First-principles data

Formula; Space group; System; Method; Remark; CBM depth below vacuum [eV]
SnCa2S4 (100); Pbam, no. 55; 17.6 Å thick layer; sX-LDA; -; 5.0
PbCoRuO6 (11-20); P312, no. 149; 10.1 Å thick layer; DFT (r2SCAN); doubtful; 6.1
Zn3Mg3S5Se (010); Cm, no. 8; 17.7 Å thick layer; HSE12; -; 2.9
InGaTe3; P21/c; (010) surface, 8.1 Å film; MS2; -; 4.2